* Eu2AuGe3 (Fmmm, no. 69), (001)-oriented surface, top layer 2 Eu, then AuGe: r2SCAN E_vac − EF 2.4 eV
* YNi6Si6 (P-4b2, no. 117), (101)-oriented surface, top layer half a layer of Y, then Ni3Si3: r2SCAN E_vac − EF 4.2 eV
* Ti2MnCoRh2Ga2 (P-4m2, no. 115), (100)-oriented surface, top layer TiMnRhGa, then TiCoRhGa: r2SCAN E_vac − EF 4.5 eV
* Dy2Mo3Si4 (P21/c, no. 14), (010)-oriented surface, top layer DyMo, then Si: r2SCAN E_vac − EF 3.3 eV
* Ba3Au2In4 (C2/m, no. 12), (100)-oriented surface, top layer Ba, then 2 In: r2SCAN E_vac − EF 2.5 eV
* K2SnBi (Pbcm, no. 57), (110)-oriented surface, top layer K, then K and K: r²SCAN+rVV10 E_vac − EF 1.9 eV
* DyZn12 (I4/mmm, no. 139), (110)-oriented surface, top layer half a layer of Zn, then 2 Zn and 2 Zn: r2SCAN E_vac − EF 4.3 eV
* tantalum(IV) oxide (Pbca, no. 61), (302)-oriented surface, top layer 0.125 O (out of TaO2), then half a layer of TaO2, TaO1.875 (out of TaO2) and TaO2: r2SCAN E_vac − EF 4.2 eV
* Ta3Zn2N (P4132, no. 213), (111)-oriented surface, top layer 3 Zn, then 3 Ta: r2SCAN E_vac − EF 4.5 eV
* Cu3GaV4O14 (P1), (001) surface, ending in Cu over O and O: r²SCAN+U E_vac − EF 5.8 eV
* YRu2RhB2 (Cmmm, no. 65), (001)-oriented surface, top layer half a layer of YB2, then Ru2Rh: r2SCAN E_vac − EF 3.4 eV
* La3Pd2CuIn3 (P-62m, no. 189), (11-21)-oriented surface, top layer CuIn, then La: r2SCAN E_vac − EF 3.7 eV